r²SCAN+SOC run on W2TiSi2C5 [P3m1], Sb substituting for Si (Sb_Si) (site 2 of 2), on 1 of 8 sublattice sites finished: D(E) averaged from about 0.4 eV below to about 0.4 eV above EF = 0.357 states/eV per atom